Simulation summary

At the DFT (r2SCAN) level, a (0 0 1)-oriented surface of monoclinic K2Dy4Cu4S9 (C2/m, no. 12) shows a surface energy σ of 0.49 J m⁻².
According to DFT (r2SCAN), a (21-30)-oriented surface of hexagonal La3InN2 (P63/mmc, no. 194) (remark: perhaps lowered by a distortion) has a surface energy σ of 0.70 J m⁻².
At the DFT (r2SCAN) level, a (10-14)-oriented surface of rhombohedral Zr2W3Re (R-3m, no. 166) shows a surface energy σ of 3.20 J m⁻².
According to DFT (r2SCAN), a (10-10)-oriented surface of hexagonal La5Si3O13 (P63/m, no. 176) has a surface energy σ of 0.53 J m⁻².
At the DFT (r2SCAN) level, the (11-1) surface of CuGaTeS (Cc) shows a surface energy σ of 0.42 J m⁻².
At the r²SCAN+rVV10 level, the (100) surface of rock-salt CsBr (Fm-3m) shows a surface energy σ of 0.15 J m⁻².
At the DFT (r2SCAN) level, the (41-50) surface of Mg13GeTe7Se7 (R3) shows a surface energy σ of 0.37 J m⁻².
According to r²SCAN+rVV10, a (0 1 1)-oriented surface of triclinic Cs4Bi2O5 (P-1, no. 2) has a surface energy σ of 0.30 J m⁻².
According to r²SCAN+rVV10, a (1 0 1)-oriented surface of monoclinic MnSbS2Br (C2/m, no. 12) has a surface energy σ of 0.35 J m⁻².
At the r²SCAN+rVV10 level, the (0001) surface of PtTiS4 (P-3m1) shows a surface energy σ of 0.18 J m⁻².
According to DFT (r2SCAN), a (10-13)-oriented surface of hexagonal Ba3SbBO3 (P63/mmc, no. 194) (remark: may be polar) has a surface energy σ of 0.71 J m⁻².
At the r²SCAN+rVV10 level, a (0 1 1)-oriented surface of orthorhombic Ba2BiInS5 (Pnma, no. 62) shows a surface energy σ of 0.38 J m⁻².
At the DFT (r2SCAN) level, a (1 1 1)-oriented surface of monoclinic Zr8Ni9Si7 (Cm, no. 8) (no spin) shows a surface energy σ of 2.12 J m⁻².
According to DFT (r2SCAN), a (2 1 1)-oriented surface of cubic RaHfO3 (Pm-3m, no. 221) has a surface energy σ of 1.39 J m⁻².
At the DFT (r2SCAN) level, a (0 0 1)-oriented surface of tetragonal AgCuAl2Se4 (I-42m, no. 121) (remark: may be polar) shows a surface energy σ of 1.07 J m⁻².
According to DFT (r2SCAN), a (21-30)-oriented surface of gamma-molybdenum monocarbide has a surface energy σ of 3.64 J m⁻².
At the DFT (r2SCAN) level, a (1 1 1)-oriented surface of cubic CaCu2In (Fm-3m, no. 225) shows a surface energy σ of 0.76 J m⁻².
At the DFT (r2SCAN) level, the (10-14) surface of ZrNbC2 (P63/mmc) shows a surface energy σ of 2.55 J m⁻².
According to DFT (r2SCAN), a (0 1 0)-oriented surface of orthorhombic YAl3C3 (Pbca, no. 61) has a surface energy σ of 1.66 J m⁻².
According to DFT (r2SCAN), a (1 1 -1)-oriented surface of monoclinic Cu2Ga2TeSe3 (C2, no. 5) has a surface energy σ of 0.39 J m⁻².
At the r²SCAN+rVV10 level, a (1 0 0)-oriented surface of monoclinic Mg2SnGeP4 (Pc, no. 7) shows a surface energy σ of 0.82 J m⁻².
At the r²SCAN+rVV10 level, the (110) surface of LiMoIn26P26 (F-43m) shows a surface energy σ of 0.60 J m⁻².
According to DFT (r2SCAN), a (0 1 -1)-oriented surface of triclinic La8Ta6WSiO32 (P1, no. 1) has a surface energy σ of 0.89 J m⁻².
According to DFT (r2SCAN), a (01-12)-oriented surface of rhombohedral Mg2CuZn3 (R-3m, no. 166) has a surface energy σ of 1.22 J m⁻².